strontium mercury protactinium bromide SrHgPaBr$_6$ in P$\bar{3}$1c | r²SCAN+rVV10 | m$_e$* 25.00 m₀